Calculated properties

At the r2SCAN level, LaCuGa (space group C2/m) shows a 4s orbital population per Ga atom (occupied states) of 1.2, an E<sub>F</sub>-referenced center of mass of the occupied Ga 4s partial DOS of -6.22 eV, a 4p orbital population per Ga atom (occupied states) of 2.3 and an E<sub>F</sub>-referenced center of mass of the occupied Ga 4p partial DOS of -1.99 eV. According to r2SCAN, La3Sc4Ga4 (space group Immm) has a 4s orbital population per Ga atom (occupied states) of 1.2, an E<sub>F</sub>-referenced center of mass of the occupied Ga 4s partial DOS of -6.16 eV, a 4p orbital population per Ga atom (occupied states) of 2.6 and an E<sub>F</sub>-referenced center of mass of the occupied Ga 4p partial DOS of -1.53 eV. At the r2SCAN+U level, Hg<sub>2</sub>NiTeO<sub>6</sub> (space group R-3) shows a 5d orbital population per Hg atom (occupied states) of 9.9, a DOS-weighted average of E − E<sub>VBM</sub> over occupied Hg 5d states of -4.84 eV, a 3d orbital population per Ni atom (occupied states) of 8.2, a DOS-weighted average of E − E<sub>VBM</sub> over occupied Ni 3d states of -2.80 eV, a 5s orbital population per Te atom (occupied states) of 0.7 and a DOS-weighted average of E − E<sub>VBM</sub> over occupied Te 5s states of -9.88 eV. At the r2SCAN+rVV10 level, Na<sub>4</sub>ScPa<sub>3</sub>Se<sub>8</sub> (space group R-3m) shows a 3d orbital population per Sc atom (occupied states) of 1.6, a 6d orbital population per Pa atom (occupied states) of 2.6, a 5f orbital population per Pa atom (occupied states) of 1.8, a DOS-weighted average of E − E<sub>VBM</sub> over occupied Pa 5f states of -0.89 eV, a 4p orbital population per Se atom (occupied states) of 4.6 and a DOS-weighted average of E − E<sub>VBM</sub> over occupied Se 4p states of -3.73 eV. At the r2SCAN level, SrMg<sub>5</sub>Zn<sub>2</sub> (space group Immm) shows a 3d orbital population per Zn atom (occupied states) of 10 and an E<sub>F</sub>-referenced center of mass of the occupied Zn 3d partial DOS of -7.38 eV. At the r2SCAN+U level, rubidium hexafluoronickelate(IV) (space group Fm-3m) shows a 4p orbital population per Rb atom (occupied states) of 6.0, a DOS-weighted average of E − E<sub>VBM</sub> over occupied Rb 4p states of -6.13 eV, a 3d orbital population per Ni atom (occupied states) of 7.7, a DOS-weighted average of E − E<sub>VBM</sub> over occupied Ni 3d states of -3.10 eV, a 2p orbital population per F atom (occupied states) of 5.6 and a DOS-weighted average of E − E<sub>VBM</sub> over occupied F 2p states of -1.21 eV. According to r2SCAN+rVV10, C<sub>2</sub>H<sub>8</sub>N<sub>2</sub>S<sub>2</sub>Zn<sub>2</sub> (space group Pbca) has a 2p orbital population per C atom (occupied states) of 2.9, a DOS-weighted average of E − E<sub>VBM</sub> over occupied C 2p states of -6.15 eV, a 3p orbital population per S atom (occupied states) of 5.2 and a DOS-weighted average of E − E<sub>VBM</sub> over occupied S 3p states of -1.65 eV. At the r2SCAN level, Sc<sub>5</sub>Mg<sub>2</sub>Hf (space group I4/mmm) shows a 3d orbital population per Sc atom (occupied states) of 1.9, an E<sub>F</sub>-referenced center of mass of the occupied Sc 3d partial DOS of -0.87 eV, a 5d orbital population per Hf atom (occupied states) of 3.3 and an E<sub>F</sub>-referenced center of mass of the occupied Hf 5d partial DOS of -0.84 eV.